DFT results

HSE06 run on α-Al2O3 (R-3c, No. 167), F_{O}–Hf_{Al} complex finished: E(-2/-1) - E_VBM = 7.21 eV, E_CBM - E(-2/-1) = 0.90 eV
r²SCAN+rVV10 with HSE06 band edges run on 1T-HfSe2 (P-3m1), Ta on Hf's site finished: E(0/+1) - E_VBM = 0.78 eV, E_CBM - E(0/+1) = 0.38 eV, E(-1/0) - E_VBM = 1.06 eV, E_CBM - E(-1/0) = 0.10 eV
DD-RSH-CAM run on CsOH (Pnma, No. 62), point defect Vac_{O} (remark: further charges may be stable) finished: E(0/+2) - E_VBM = 4.69 eV, E_CBM - E(0/+2) = 3.08 eV
r²SCAN with HSE06 band edges run on ilmenite TiMgO3, point defect Vac_{O} (remark: further charges may be stable) finished: E(+1/+2) - E_VBM = 3.61 eV, E_CBM - E(+1/+2) = 1.70 eV, E(0/+1) - E_VBM = 4.10 eV, E_CBM - E(0/+1) = 1.21 eV
HSE06 run on IrSbP (P21/c, No. 14), point defect Vac_{Sb} finished: E(-1/0) - E_VBM = 0.71 eV, E_CBM - E(-1/0) = 0.75 eV, E(-2/-1) - E_VBM = 0.98 eV, E_CBM - E(-2/-1) = 0.47 eV
r²SCAN with HSE06 band edges run on ordered Sr0.5Ca0.5CO3 (Pmc21, No. 26), point defect Vac_{O}, site 2b, x/a = 0.5, y/b = 0.15, z/c = 0.88 finished: E(+1/+2) - E_VBM = 2.08 eV, E_CBM - E(+1/+2) = 4.71 eV, E(0/+1) - E_VBM = 2.68 eV, E_CBM - E(0/+1) = 4.11 eV, E(-1/0) - E_VBM = 5.75 eV, E_CBM - E(-1/0) = 1.03 eV
PBE0 run on HfO2 (Pca21, No. 29), N_{O}–Si_{Hf} complex (remark: some electrons of N_O–Si_Hf(-3) may be the host's own; N_O–Si_Hf(-6) may not be converged; some electrons of N_O–Si_Hf(-6) may be the host's own) finished: E(-6/-3) - E_VBM = 6.19 eV
DD-RSH-CAM run on LiGeSe2 (P-1, No. 2), point defect Cl_{Se}, Wyckoff 2i, at 0.26 0.66 0.07 in direct coordinates finished: E(-1/+1) - E_VBM = 1.73 eV, E_CBM - E(-1/+1) = 0.87 eV
r²SCAN with HSE06 band edges run on chalcopyrite-type CuPN2, point defect Ag_{Cu} finished: E(0/+1) - E_VBM = 0.10 eV, E_CBM - E(0/+1) = 3.19 eV
HSE06 run on PrNaTe2 (Fd-3m, No. 227), point defect H_{i} (remark: 4f levels left out) finished: E(-1/+1) - E_VBM = 0.88 eV, E_CBM - E(-1/+1) = 0.75 eV
r²SCAN with HSE06 band edges run on Cu2In2Se3S (C2), Mg on Cu's site (remark: further charges may be stable) finished: E(0/+1) - E_VBM = 0.87 eV, E_CBM - E(0/+1) = 0.01 eV
HSE06 run on Hg2P2O7·2H2O (P-1), O vacancy, site 2i at 0.12 0.17 0.56 (remark: further charges may be stable) finished: E(0/+2) - E_VBM = 2.69 eV, E_CBM - E(0/+2) = 1.08 eV
HSE06 run on ZnGaInO4 (P2/m, No. 10), F_{O}–Li_{Zn} complex, chemically ordered alloy finished: E(+1/+2) - E_VBM = 0.05 eV, E_CBM - E(+1/+2) = 2.93 eV, E(0/+1) - E_VBM = 0.17 eV, E_CBM - E(0/+1) = 2.81 eV
r²SCAN with HSE06 band edges run on Cu2ZnSnS4 (I-4), Cu vacancy, site 2c at 0 0.5 0.25 finished: E(-1/0) - E_VBM = 0.06 eV, E_CBM - E(-1/0) = 1.25 eV
r²SCAN with HSE06 band edges run on Ba4Ga2O7 (P21/c), N on O's site, site 2a at 0 0 0 finished: E(+2/+3) - E_VBM = 1.17 eV, E_CBM - E(+2/+3) = 3.88 eV, E(-1/0) - E_VBM = 2.16 eV, E_CBM - E(-1/0) = 2.88 eV
HSE06 run on Cu2AgPS4 (I-42m, No. 121), point defect As_{S} finished: E(0/+1) - E_VBM = 0.31 eV, E_CBM - E(0/+1) = 2.23 eV, E(-1/0) - E_VBM = 1.10 eV, E_CBM - E(-1/0) = 1.43 eV